Simulation summary

InGeCl$_3$ in R3c, #161 by HSE06 with spin-orbit coupling, on the junction's k-mesh -> theoretical junction material's electronic gap including spin–orbit effects 4.30 eV
MgBeSi$_2$P$_4$ in I$\bar{4}$, #82 by HSE06 with spin-orbit coupling, on the junction's k-mesh -> theoretical junction material's electronic gap including spin–orbit effects 1.94 eV
In$_2$Te$_2$Se in Cc, #9 by HSE06 with spin-orbit coupling, on the junction's k-mesh -> theoretical junction material's electronic gap including spin–orbit effects 1.49 eV
hexagonal GaTe in P63/mmc, donors: 10, acceptors: 10, bias: 0.8 by HSE06 with spin-orbit coupling, on the junction's k-mesh -> theoretical junction material's electronic gap including spin–orbit effects 0.76 eV